Calculated properties

VInSbF6 (space group P3, No. 143) by r2SCAN+rVV10 => highest spin moment of any atom 2.355 μB
RhAl8 (space group I4/mmm), (100) surface, 16.8 Å film by HSE => calculated band-gap energy 0.00 eV
Si7CGe6 (space group R3, No. 146), B at the Si position (site 3 of 3), site fraction 1/14 by AM05 (remark: doubtful: it includes the strain energy of another functional's geometry) => substitution energy E_sub 0.82 eV
cubic Laves phase YCo2, Zr at the Y position, site fraction 1/8 by PBEsol+DMFT => largest screened d-shell local moment in the paramagnetic phase 0.391 μB, max. d-shell μ_inst 1.509 μB
Sc2ZrIr9 (space group P4/mmm, No. 123), neutral vacancy on the Ir sublattice (site 3 of 4), supercell size: 24 atoms, reference: pure elements by HSE (remark: doubtful: it includes the strain energy of another functional's geometry) => defect formation energy 2.89 eV
Rb2NiAs2 (space group Cmcm, No. 63), neutral Ni-on-As antisite defect, 30-atom supercell by r2SCAN+rVV10 => net μ_spin per cell 1 μB, highest spin moment of any atom 0.702 μB
Sc4AgAl3 (space group Pmmm), neutral Sc vacancy (next to 2 Ag and 6 Al), 32-atom cell by mBEEF => DOS within ~0.4 eV of E_F 0.599 states/eV per atom
SrCuP (space group P-6m2, No. 187), (11-20) slab, t_film = 18.2 Å by r²SCAN => vacuum work function 2.93 eV
hexagonal YGaO3 (space group P6_3cm, No. 185), C at the Ga position, site fraction 1/6 by DFT-LDA (remark: doubtful) => net μ_spin per cell 0.011 μB, highest spin moment of any atom 0.002 μB
CaCo4In6 (space group I-42m, No. 121), (001) slab, t_film = 14.3 Å by r²SCAN => average distance from each atom to its closest neighbor 2.593 Å, slab thickness between the outermost nuclei 13.96 Å, shortest nearest-neighbor distance 2.306 Å
WMo3Se7Te (space group Pm), neutral W-on-Mo antisite (next to 6 Se), 24-atom cell by HSE => calculated maximum gap around the Fermi energy 1.328 eV, calculated HOMO-LUMO gap 1.328 eV
AgBSe2, Al at the B position in a sheet, site fraction 1/8 by GGA-PBEsol => CBM depth below vacuum 4.13 eV
La2Sn2O7 (space group Fd-3m), Rh substituting for Sn, 1 in 8 by HSE => calculated maximum gap around the Fermi energy 1.890 eV, calculated HOMO-LUMO gap 1.890 eV, net μ_spin per cell 1 μB, highest spin moment of any atom 0.686 μB [experiment: undoped La2Sn2O7 (pyrochlore, Fd-3m): band gap 4.3 eV]
Zr3Ag (space group Pm-3n, No. 223), Cd at the Ag position, site fraction 1/8 by HSE => DOS within ~0.4 eV of E_F 0.810 states/eV per atom
In2MnZr2S6 (space group C2/m) by MS1 (remark: not the ground state) => highest spin moment of any atom 4.393 μB
Ta3WC3 (space group R3m, No. 160), (11-20) slab, t_film = 7.7 Å by r²SCAN => DOS within ~0.2 eV of E_F 0.506 states/eV per atom
TiMoCo6 (space group P4/mmm, No. 123), neutral Mo-on-Ti antisite defect, supercell size: 32 atoms, reference: pure elements by PET-OMat-S (machine-learned potential) => defect formation energy 1.05 eV
Sb4Te3 (space group R-3m, No. 166), (11-20) slab, t_film = 6.5 Å by PET-OMat-S (machine-learned potential) => surface energy per unit area 0.31 J m-2
Mg2VO4 (space group Fd-3m) by PBEsol+DMFT => largest screened d-shell local moment in the paramagnetic phase 0.970 μB, max. d-shell μ_inst 1.526 μB
Sr3AlO (space group Pm-3m), neutral H interstitial, 40-atom cell, from the pure elements by GGA-PBEsol => defect formation energy -0.70 eV
Ti2NiAs (space group P2_1/m, No. 11), (010) slab, t_film = 5.4 Å by GGA-PBEsol => vacuum work function 3.85 eV
ZnCdHg6S4Te2Se2 (space group Cm, No. 8) by r²SCAN => crystal density 7.068 g/cm³, average distance from each atom to its closest neighbor 2.549 Å, unit-cell parameter a 14.84 Å, lattice constant b 8.606 Å, lattice parameter c 8.661 Å, conventional-cell β 125.2 degrees
CaPtP (space group Pmc2_1, No. 26) by GGA-PBEsol => cell volume per atom 19.3 A^3/atom
Ti3TaNb2Ru6 (space group P-3m1, No. 164) by GGA-PBEsol => DOS within ~0.4 eV of E_F 1.095 states/eV per atom, modulus of rigidity (Hill average) 73.89 GPa, Young's modulus (Voigt–Reuss–Hill average) 201.6 GPa, stiffness matrix element C11 355.4 GPa, stiffness matrix element C12 199.2 GPa, stiffness matrix element C13 187.7 GPa